Simulation summary

K3Ce3MnS8 [R-3m] by r2SCAN+rVV10 -> electrons per atom (filled shells, K 3p) 6.0, band centre from the Fermi level (filled shells, K 3p) -13.80 eV, electrons per atom (filled shells, Ce 5d) 2.0, electrons per atom (filled shells, Ce 4f) 1.0, band centre from the Fermi level (filled shells, Ce 4f) -1.18 eV, electrons per atom (filled shells, Mn 3d) 5.3